{"formula": "reaction MoHCp(CO)3* → MoCp(CO)3* + H* on Mo(110) precovered with 1.7 (Cp) per nm²", "case": "1.75 nm² cell", "xc": "harmonic transition-state theory on optB88-vdW//rev-vdW-DF2", "remark": "the same calculation in rev-vdW-DF2 missed its lab check on clean surfaces' barriers; may be too fast, as any rise to the separated fragments isn't counted", "log10 of the reaction probability per collision from the gas (300 °C, if the layer doesn't block it)": 0.0}
{"formula": "the reaction Ir(CH2CHCH2)(CO)3* → Ir(CH2CCH2)(CO)3* + H* on Ir(111) precovered with 5.6 NH per nm²", "case": "1.61 nm² cell", "xc": "harmonic transition-state theory on r2SCAN+rVV10//rev-vdW-DF2", "remark": "the same calculation in rev-vdW-DF2 missed its lab check on clean surfaces' barriers; the layer has a lower arrangement that the search missed; the layer rearranges into a higher form than its reference, and a lower one may exist; the search may have missed a lower arrangement of the layer; may be too fast, as any rise to the separated fragments isn't counted", "log10 of the reaction probability per collision from the gas (300 °C, if the layer doesn't block it)": 0.0}
{"formula": "ligand elimination from Al(CH3CH(CH2)CH3)3* to Al(CH3CH(CH2)CH3)2* + CH3CH(CH2)CH3* on the PF3-covered (1.8 per nm²) Al/Ni-terminated (110) face of NiAl", "case": "1.64 nm² cell", "xc": "harmonic transition-state theory on r2SCAN+rVV10//rev-vdW-DF2", "remark": "the same calculation in rev-vdW-DF2 missed its lab check on clean surfaces' barriers; the saddle has no imaginary mode on a rigid slab; may be too fast, as any rise to the separated fragments isn't counted", "log10 of the reaction probability per collision from the gas (300 °C, if the layer doesn't block it)": 0.0}
{"formula": "the reaction RhCl(PF3)2* → RhCl(PF3)* + PF3* on Rh(111) precovered with 11.4 Al per nm²", "case": "1.57 nm² cell", "xc": "harmonic transition-state theory on RPBE//rev-vdW-DF2", "remark": "the surface itself rearranges; counts from the reactant's rearranged layer; the top may be too high, as its layer is in a higher form than the reactant's; the search may have missed a lower arrangement of the layer; may be too fast, as any rise to the separated fragments isn't counted", "log10 of the reaction probability per collision from the gas (300 °C)": 0.0}
{"formula": "bond scission step IrCl(CO)3* → Ir(CO)3* + Cl* on the Al/Ir-terminated (110) facet of IrAl at an initial coverage of 7.8 H* per nm²", "case": "1.02 nm² cell", "xc": "harmonic transition-state theory on r2SCAN+rVV10//rev-vdW-DF2", "remark": "the same calculation in rev-vdW-DF2 missed its lab check on clean surfaces' barriers; may be too fast, as any rise to the separated fragments isn't counted", "log10 of the reaction probability per collision from the gas (300 °C, if the layer doesn't block it)": 0.0}
{"formula": "the reaction NH3* → NH2* + H* on Ru(10-15) precovered with 0.6 cymene per nm²", "case": "1.69 nm² cell, cymene: p-cymene", "xc": "harmonic transition-state theory on r2SCAN+rVV10//rev-vdW-DF2", "remark": "the same calculation in rev-vdW-DF2 missed its lab check on clean surfaces' barriers; the barrier may be too high, as the path starts above the reactants' lowest state; the search may have missed a lower arrangement of the layer; any barrier to entering the layer is left out", "log10 of the reaction probability per collision from the gas (300 °C, if the layer doesn't block it)": 0.0}